## amorphous SiO₂ after drying, with exposed, strained Si and a free OH coverage of 1.4 per nm², aniline adsorbed, 1.45 nm² supercell
r2SCAN+rVV10 results
remark: one patch of a glass that a learned potential made; the slab has a lower form
Δμz of the cell on adsorption, with z along the outward normal and positive meaning positive end outward: 0.74 e Å
zero-point energy (ZPE) contribution to the adsorption energy: 0.11 eV
ΔS_ads^harm at 250 °C, 1 bar: -197 J/(mol K)